Calculated properties

| compound | symmetry | system | functional | result |
|---|---|---|---|---|
| magnesium phosphide MgP$_{2}$ | No. 33 | phosphorus-site selenium (Se$_{P}$) (site 2 of 2), 1 in 16 | hybrid DFT (HSE06) | theoretical widest gap in the density of states around E$_{F}$ 1.072 eV; theoretical E$_{LUMO}$ − E$_{HOMO}$ 0.000 eV |
| Hf2S3Se | P21/m | sheet, 2 layers | HSE06+D3 | theoretical direct gap E$_{g}$,dir 1.702 eV |